Task: estimate the LC-ωPBE-D3(BJ)/SMD//B3LYP-D4 result for the aqueous oxidation of the Ge-Si bond of Ge(OH)3-SiH3 (a cluster model of SiGe) by H2O2 with NH3 (3 further explicit waters, etchant at 1 mol/L, its parts already together, multistep oxidation) (remark: this method missed its lab check).
Answer: Gibbs free energy of the reactant complex relative to the separated reactants at 25 °C 21.6 kJ mol⁻¹, Gibbs energy of activation Δ‡G for TS1 measured from the isolated reactants (formation of the Si-O bond, 25 °C) 47.1 kJ mol⁻¹, Gibbs energy at 25 °C of intermediate 1 (bond not yet cleaved) with respect to the infinitely separated reactants 51.2 kJ mol⁻¹, G(INT2) − G(separated reactants) at 25 °C (bond cleaved, no new bond in its place) 5.0 kJ mol⁻¹, Gibbs energy of the third transition state relative to the separated reactants (Ge-O forms, O-O breaks and 2 H transfers, 25 °C) 74.6 kJ/mol and relative free energy of the product complex (PC) at 25 °C, with the sum of the isolated reactants set to zero -432.1 kJ mol⁻¹

Q: What does LC-ωPBE-D3(BJ)/SMD//B3LYP-D4 give for the aqueous cleavage of the Si-O bond of Si(OH)3-OB(OH)3⁻ (a cluster model of borosilicate glass) by two HF (microsolvated by 3 additional H2O, c(preassociated etchant) = 1 mol/L, associative path) (remark: this method missed its lab check)?
A: The Gibbs free energy of the reactant complex relative to the separated reactants at 25 °C is -9.7 kJ mol⁻¹, the Gibbs energy of activation Δ‡G for TS1 measured from the isolated reactants (formation of the Si-F bond, 25 °C) is 34.6 kJ mol⁻¹, the Gibbs free energy at 25 °C of adduct intermediate Int1 referenced to the infinitely separated reactants is 27.7 kJ mol⁻¹, the G(TS2) − G(separated reactants) for H transfer at 25 °C is 52.0 kJ mol⁻¹, the ΔG(separated reactants → adduct Int2) at 25 °C is 4.4 kJ mol⁻¹ and the Gibbs free energy change from the isolated reactants to transition state 3 (silicon–oxygen bond scission) at 25 °C is 17.0 kJ mol⁻¹.

Task: estimate the PBE0-D3(BJ)/SMD//B3LYP-D4 result for SiF3-SiH3 + OH⁻ + N(CH3)4⁺ (aqueous Si–Si cleavage, Si cluster model) (microsolvated by 3 additional H2O, c(preassociated etchant) = 1 mol/L, associative path) (remark: this method missed its lab check).
Answer: Gibbs free energy of the reactant complex relative to the separated reactants at 25 °C 28.7 kJ mol⁻¹, Gibbs free energy at 25 °C of adduct intermediate Int1 referenced to the infinitely separated reactants -70.0 kJ mol⁻¹, ΔG‡ of TS2 (Si–Si scission, 25 °C) measured from the separated reactants 5.5 kJ mol⁻¹, G(INT2) − G(separated reactants) at 25 °C (bond broken, new group on the center) -20.5 kJ mol⁻¹, ΔG‡ of TS3 (step with 2 H transfers) with respect to the separated reactants at 25 °C -14.5 kJ mol⁻¹ and relative free energy of the product complex (PC) at 25 °C, with the sum of the isolated reactants set to zero -164.8 kJ mol⁻¹

Task: estimate the ωB97M-V/SMD//B3LYP-D4 result for the wet-etch step in which aqueous F⁻ breaks the Si-O bond of the SiO2 cluster model Si(OSiH3)F2-OSiH3 (no additional explicit H2O molecules, 1 mol/L etchant, associative route) (remark: this method missed its lab check; with so few waters the separated reactants lie too high, so the etchant seems too reactive).
Answer: Gibbs free energy of the reactant complex relative to the separated reactants at 25 °C 15.4 kJ mol⁻¹, Gibbs energy of activation Δ‡G for TS1 measured from the isolated reactants (formation of the Si-F bond, 25 °C) 24.0 kJ mol⁻¹, Gibbs energy of the addition intermediate at 25 °C measured from the isolated reactants -91.2 kJ mol⁻¹ and relative free energy of the product complex (PC) at 25 °C, with the sum of the isolated reactants set to zero 30.4 kJ mol⁻¹

Q: What does ωB97M-V/SMD//B3LYP-D4 give for the aqueous cleavage of the Si-Si bond of SiH2(OH)-SiH3 (a cluster model of silicon) by HF with H3O⁺ (3 further explicit waters, etchant at 1 mol/L, its parts already together, associative path) (remark: this method missed its lab check)?
A: The Gibbs free energy of the reactant complex relative to the separated reactants at 25 °C is 26.2 kJ mol⁻¹, the ΔG‡(TS1) relative to separated reactants (Si–F formation + 3 H transfers, 25 °C) is 46.3 kJ mol⁻¹, the Gibbs energy of the addition intermediate at 25 °C measured from the isolated reactants is 9.6 kJ mol⁻¹, the ΔG‡ of TS2 for Si–Si scission with 3 H transfers at 25 °C, measured from the separated reactants is 105.4 kJ mol⁻¹ and the relative free energy of the product complex (PC) at 25 °C, with the sum of the isolated reactants set to zero is -107.3 kJ mol⁻¹.

Task: estimate the PBE0-D3(BJ)/SMD//B3LYP-D4 result for the aqueous oxidation of the Si-Si bond of SiH(OSiH3)2-SiH3 (a cluster model of silicon's native oxide) by H2O2 with F⁻ (multi-step oxidation pathway, 3 extra explicit waters, 1 mol L⁻¹ pre-associated etchant) (remark: this method missed its lab check).
Answer: Gibbs free energy of the reactant complex relative to the separated reactants at 25 °C 31.0 kJ mol⁻¹, activation free energy ΔG‡ from the isolated reactants to TS1 at 25 °C (H transfer with formation of the Si-O bond) 47.0 kJ mol⁻¹, Gibbs energy of the addition intermediate at 25 °C measured from the isolated reactants 38.8 kJ mol⁻¹, free energy of the second transition state (formation of the Si-O bond with cleavage of the Si-Si and O-O bonds) with respect to the isolated reactants at 25 °C 64.5 kJ mol⁻¹ and relative free energy of the product complex (PC) at 25 °C, with the sum of the isolated reactants set to zero -487.8 kJ mol⁻¹

Task: estimate the DLPNO-CCSD(T)/CBS//B3LYP-D4 plus ωB97M-V/SMD solvation result for Si–H bond cleavage in SiH2(OH)-H by H2O in aqueous solution (microsolvated by 3 additional waters, in pure water, associative channel) (remark: this method missed its lab check).
Answer: Gibbs free energy of the reactant complex relative to the separated reactants at 25 °C 12.3 kJ mol⁻¹, Gibbs energy of the addition intermediate at 25 °C measured from the isolated reactants 108.2 kJ mol⁻¹, G(TS2) − G(separated reactants) for the Si–H bond-breaking and H-transfer step at 25 °C 116.7 kJ mol⁻¹ and relative free energy of the product complex (PC) at 25 °C, with the sum of the isolated reactants set to zero -73.3 kJ mol⁻¹

Q: What does ωB97M-V/C-PCM//B3LYP-D4 give for OH⁻ attack on the Si-O bond of Si(OH)3-OH in water (1 further explicit water, etchant at 1 mol/L, associative path) (remark: this method missed its lab check; with so few waters the separated reactants lie too high, so the etchant seems too reactive)?
A: The Gibbs free energy of the reactant complex relative to the separated reactants at 25 °C is -38.1 kJ mol⁻¹, the activation free energy ΔG‡ from the isolated reactants to TS1 at 25 °C (H transfer with formation of the Si-O bond) is 4.4 kJ mol⁻¹, the Gibbs energy of the addition intermediate at 25 °C measured from the isolated reactants is -24.8 kJ mol⁻¹, the relative Gibbs energy of TS2 (Si-O cleavage and H transfer, 25 °C, separated reactants = 0) is 4.1 kJ mol⁻¹ and the relative free energy of the product complex (PC) at 25 °C, with the sum of the isolated reactants set to zero is -37.0 kJ mol⁻¹.